ωB97M-V//r2SCAN+rVV10 gives the reaction O-H* + SiH2(NEt2)2 → O-SiH2(NEt2)* + HNEt2 (first ligand exchange) on amorphous SiO2 with 4.1 OH/nm² (lateral cell area of 1.45 nm²) (remark: r2SCAN+rVV10 missed its lab check on barriers; a higher saddle may lie on the way; one patch of a glass that a learned potential made; the by-product is still bonded) a reverse activation energy from the adsorbed products of 0.21 eV.
r2SCAN+rVV10 predicts that the reaction BH3(g) → BH2* + H* (dissociative adsorption; BH2 goes to the Ge atom and H to the Si atom) at the two atoms of one dimer (bare Si and bare Ge) on clean silicon (001) surface with a 2×1 reconstruction (lateral cell area of 2.36 nm²) (remark: this method missed its lab check on barriers; other bonds change too) has a reverse activation barrier Ea(rev) of 0.18 eV.
r2SCAN predicts that V_O defect in the interface region of Al2O3 on GaN(0001) (0.8 Å into the amorphous Al2O3 from interface 1, the Ga face, (0001), of GaN against Al2O3, total charge +1, reaction: H in the O vacancy → the vacancy + H on a nearby anion) (remark: one path at one site in one model; the products have a lower arrangement; not checked against measurements) has a backward barrier of 0.63 eV and an energy of reaction (final minus initial state) of 1.85 eV.
HSE06 gives an N dangling bond (backed by two Si) near the interface of nitrided SiO2 on Si0.75Ge0.25(110) strained to Si (0.3 Å into the amorphous SiO2 from interface 2, total charge 0, reaction: N• + H2 → N-H + H) (remark: one path at one site in one model; the released atom ends up bonded, not free; not checked against measurements) a backward barrier of 1.61 eV.